* H:Si(001)-2×1, neutral Pb atom on Si's site, in-plane supercell area of 2.36 nm²: r2SCAN+rVV10 (remark: this method missed its lab check) segregation energy from the ninth atomic layer to the sixth atomic layer (negative if favourable) -0.02 eV
* clean Ge(001)-(2×1) surface, εxx = εyy = −3.0%, neutral B atom on Ge's site, A = 1.20 nm² per surface cell: r2SCAN+rVV10 (remark: this method missed its lab check) segregation energy from the ninth atomic layer to the sixth atomic layer (negative if favourable) -0.02 eV
* Cl-covered Ge(001)-2×1, neutral As atom on Ge's site, 1.28 nm² cell: rev-vdW-DF2//r2SCAN+rVV10 (remark: r2SCAN+rVV10 missed its lab check) segregation energy from the ninth atomic layer to the sixth atomic layer (negative if favourable) -0.09 eV, segregation energy from the ninth atomic layer to the top atomic layer, with that site's Cl gone to the gas as ½ Cl2 (negative if favourable) 0.53 eV
* H-covered Si(001)-2×1, strained by +1.5% in its plane, neutral Sn atom on Si's site, 2.44 nm² cell: rev-vdW-DF2//r2SCAN+rVV10 (remark: r2SCAN+rVV10 missed its lab check) segregation energy from the ninth atomic layer to the sixth atomic layer (negative if favourable) -0.01 eV
* hydrogen-covered silicon (001)-2×1 surface with its in-plane lattice parameter changed by −3.0%, neutral As atom on Si's site, A = 2.22 nm² per surface cell: r2SCAN+rVV10 (remark: this method missed its lab check) segregation energy from the ninth atomic layer to the sixth atomic layer (negative if favourable) 0.02 eV, segregation energy from the ninth atomic layer to the top atomic layer, with that site's H gone to the gas as ½ H2 (negative if favourable) -0.83 eV
* Cl-covered Ge(001)-2×1, neutral P atom on Ge's site, 1.28 nm² cell: RPBE//r2SCAN+rVV10 (remark: r2SCAN+rVV10 missed its lab check) segregation energy from the ninth atomic layer to the sixth atomic layer (negative if favourable) -0.11 eV, segregation energy from the ninth atomic layer to the top atomic layer, with that site's Cl gone to the gas as ½ Cl2 (negative if favourable) 0.39 eV
* hydrogen-terminated Si(001)-2×1 surface, neutral C atom on Si's site, A = 2.36 nm² per surface cell: ωB97M-V//r2SCAN+rVV10 (remark: r2SCAN+rVV10 missed its lab check) segregation energy from the ninth atomic layer to the sixth atomic layer (negative if favourable) -0.04 eV
* Cl-covered Ge(001)-2×1, neutral Ga atom on Ge's site, 1.28 nm² cell: r2SCAN+rVV10 (remark: this method missed its lab check) segregation energy from the ninth atomic layer to the sixth atomic layer (negative if favourable) 0.00 eV, segregation energy from the ninth atomic layer to the top atomic layer, with that site's Cl gone to the gas as ½ Cl2 (negative if favourable) 1.80 eV
* chlorine-terminated Ge(001)-2×1 surface, neutral Si atom on Ge's site, A = 1.28 nm² per surface cell: r2SCAN+rVV10 (remark: this method missed its lab check) segregation energy from the ninth atomic layer to the sixth atomic layer (negative if favourable) 0.00 eV
* clean Si(001)-2×1, strained by +1.5% in its plane, neutral Sb atom on Si's site, 2.44 nm² cell: rev-vdW-DF2//r2SCAN+rVV10 (remark: r2SCAN+rVV10 missed its lab check) segregation energy from the ninth atomic layer to the sixth atomic layer (negative if favourable) -0.11 eV
* H-covered diamond(001)-2×1, neutral N atom on C's site, 1.01 nm² cell: HSE06-D3(BJ)//r2SCAN+rVV10 (remark: r2SCAN+rVV10 missed its lab check; a carrier lies partly on the slab's underside) segregation energy from the ninth atomic layer to the sixth atomic layer (negative if favourable) 0.15 eV, segregation energy from the ninth atomic layer to the top atomic layer, with that site's H gone to the gas as ½ H2 (negative if favourable) -2.71 eV
* clean Si(001) 2×1 surface, four-dimer cell, neutral Al atom on Si's site, A = 1.18 nm² per surface cell: HSE06-D3(BJ)//r2SCAN+rVV10 (remark: r2SCAN+rVV10 missed its lab check; may include the trapping of the dopant's carrier) segregation energy from the ninth atomic layer to the sixth atomic layer (negative if favourable) -0.09 eV
* 2×1 reconstruction of the clean Ge(001) surface, neutral C atom on Ge's site, A = 1.28 nm² per surface cell: HSE06-D3(BJ)//r2SCAN+rVV10 (remark: r2SCAN+rVV10 missed its lab check) segregation energy from the ninth atomic layer to the sixth atomic layer (negative if favourable) -0.06 eV
* clean Si(001) 2×1 surface, four-dimer cell, neutral Ga atom on Si's site, A = 1.18 nm² per surface cell: RPBE//r2SCAN+rVV10 (remark: r2SCAN+rVV10 missed its lab check; may include the trapping of the dopant's carrier) segregation energy from the ninth atomic layer to the sixth atomic layer (negative if favourable) -0.02 eV
* Cl-covered Ge(001)-2×1, neutral Sb atom on Ge's site, 1.28 nm² cell: HSE06-D3(BJ)//r2SCAN+rVV10 (remark: r2SCAN+rVV10 missed its lab check; its electronic state is in doubt) segregation energy from the ninth atomic layer to the sixth atomic layer (negative if favourable) -0.07 eV, segregation energy from the ninth atomic layer to the top atomic layer, with that site's Cl gone to the gas as ½ Cl2 (negative if favourable) 0.04 eV
* clean Ge(001)-2×1, neutral Al atom on Ge's site, 1.28 nm² cell: RPBE//r2SCAN+rVV10 (remark: r2SCAN+rVV10 missed its lab check; may include the trapping of the dopant's carrier) segregation energy from the ninth atomic layer to the sixth atomic layer (negative if favourable) -0.02 eV